Calculated properties

| compound | space group | functional | result |
|---|---|---|---|
| SrGeO3 | Pm-3m | r2SCAN | shortest Ge–O bond length 1.90 Å; shortest Sr–O bond length 2.69 Å |
| Mn₄Pd₅Zn | P4/mmm, tetragonal | r2SCAN | shortest Pd–Zn bond length 2.63 Å; shortest Mn–Pd bond length 2.70 Å |
| Cm(SO₄)Cl | P2₁/c, monoclinic | r2SCAN | shortest S–O bond length 1.46 Å; Cm–O nearest-neighbor distance 2.38 Å; Cm–Cl nearest-neighbor distance 2.86 Å |
| Ca2SnRuO6 | P21/c | r2SCAN | shortest Ru–O bond length 1.97 Å; shortest Sn–O bond length 2.05 Å; shortest Ca–O bond length 2.30 Å |
| Y₂PdPt | P2₁/m, monoclinic | r2SCAN | shortest Y–Pt bond length 2.86 Å; nearest-neighbour Pd–Pd distance 2.87 Å; shortest Y–Pd bond length 2.92 Å |
| Sc₅Pd₄Ga | P4/mmm, tetragonal | r2SCAN | shortest Sc–Pd bond length 2.82 Å; shortest Sc–Ga bond length 2.89 Å |
| TiNb₁₀ | C2/m, monoclinic | r2SCAN | nearest-neighbour Nb–Nb distance 2.79 Å; shortest Ti–Nb bond length 2.85 Å |
| K₂LaPuO₄ | P2/m, monoclinic | r2SCAN | shortest Pu–O bond length 2.38 Å; shortest La–O bond length 2.45 Å; shortest K–O bond length 2.81 Å |
| Pt2AgAu | C2/m | r2SCAN | nearest-neighbour Ag–Ag distance 2.78 Å; nearest-neighbour Au–Au distance 2.78 Å; nearest-neighbour Pt–Pt distance 2.78 Å |
| Ba₂CuOsO₆ | I4/mmm, tetragonal | r2SCAN | shortest Os–O bond length 1.90 Å; shortest Cu–O bond length 2.01 Å; shortest Ba–O bond length 2.80 Å |
| Na₂Cu₂MnSe₄ | C2/m, monoclinic | r2SCAN | shortest Cu–Se bond length 2.42 Å; shortest Mn–Se bond length 2.58 Å; shortest Na–Se bond length 3.03 Å |
| CaPdP₂O₇ | Imma, orthorhombic | r2SCAN | shortest P–O bond length 1.48 Å; shortest Pd–O bond length 2.03 Å; shortest Ca–O bond length 2.28 Å |
| HfVIrAl | F4̄3m, cubic | r2SCAN | shortest Hf–Ir bond length 2.74 Å; shortest Hf–V bond length 2.74 Å; shortest V–Al bond length 2.74 Å |
| Zr5Au4Al | P4/mmm | r2SCAN | shortest Zr–Al bond length 2.98 Å; shortest Zr–Au bond length 2.98 Å |
| ScMgB₄ | P6/mmm, hexagonal | r2SCAN | nearest-neighbour B–B distance 1.80 Å; shortest Sc–B bond length 2.50 Å; shortest Mg–B bond length 2.53 Å |
| MoCrNiIr | Pmmm, orthorhombic | r2SCAN | shortest Mo–Cr bond length 2.62 Å; shortest Ni–Ir bond length 2.62 Å |